Simulation summary

With rev-vdW-DF2, we obtain for the reaction Ru(Cp)* → Ru(cyclo[CCHCHCHCH])* + H* on Ru(10-11) a C-H distance in the transition state (breaking bond) of 1.49 Å, a magnitude of the transition state's imaginary frequency (rigid slab) of 770 cm-1, a net Bader charge on the adsorbate in the transition state of -0.14 e and a zero-point correction to the forward barrier of -0.19 eV.
Calculations on the reaction CH3CCH2* + O* → CH3CCH* + OH* on Mo(110) with rev-vdW-DF2 (remark: a lower path, on which other bonds change too, may exist) yield a C-H distance in the transition state (breaking bond) of 1.61 Å, a H-O distance in the transition state (forming bond) of 1.39 Å, a magnitude of the transition state's imaginary frequency (rigid slab) of 1484 cm-1, a net Bader charge on the adsorbate in the transition state of -1.91 e and a zero-point correction to the forward barrier of -0.12 eV.
Calculations on the reaction CH3NC(CH3)O* + O* → CH3C(O)NCH2* + OH* on the Ir(111) surface with rev-vdW-DF2 yield a C-H distance in the transition state (breaking bond) of 1.38 Å, a H-O distance in the transition state (forming bond) of 1.35 Å, a magnitude of the transition state's imaginary frequency (rigid slab) of 1478 cm-1, a net Bader charge on the adsorbate in the transition state of -0.99 e and a zero-point correction to the forward barrier of -0.17 eV.
Calculations on the reaction Rh(CH2CHCHCH2)(Cp)* → Rh(cyclo[CCHCHCHCH])(CH2CHCHCH2)* + H* on Rh(111) with rev-vdW-DF2 yield a C-H distance in the transition state (breaking bond) of 1.60 Å, a magnitude of the transition state's imaginary frequency (rigid slab) of 780 cm-1, a net Bader charge on the adsorbate in the transition state of -0.07 e and a zero-point correction to the forward barrier of -0.15 eV.